DFT results

According to r2SCAN, of the electrons alone, NaTh2N3 (Immm) has a refractive index anisotropy (Δn) of 0.152 and a refr. index of 2.627.
According to r2SCAN, of the electrons alone, at long wavelengths, rubidium bromide (RbBr2) (I4/mmm) has a refractive index anisotropy (Δn) of 0.997 and a refr. index of 1.946.
According to r2SCAN, of the electrons alone, at long wavelengths, RbKI2O4F4 (P21) has a refractive index anisotropy (Δn) of 0.086 and a refr. index of 1.646.
At the r2SCAN, of the electrons alone, at long wavelengths level, cesium tin antimonide (Cs2SnSb2) (Ibam) shows a refractive index anisotropy (Δn) of 0.665 and a refr. index of 2.544.
At the r2SCAN, of the electrons alone level, LiTe2Cl3 (C2/m) shows a refractive index anisotropy (Δn) of 0.853 and a refr. index of 2.430.
According to r2SCAN, of the electrons alone, at long wavelengths, CsAlGeSe4 (I-4) has a refractive index anisotropy (Δn) of 0.245 and a refr. index of 2.101.
According to r2SCAN, of the electrons alone, at long wavelengths, Na3YCl6 (R-3) has a refractive index anisotropy (Δn) of 0.045 and a refr. index of 1.593.
At the r2SCAN, of the electrons alone, at long wavelengths level, WP2H (R-3m) shows a refractive index anisotropy (Δn) of 1.858 and a refr. index of 4.015.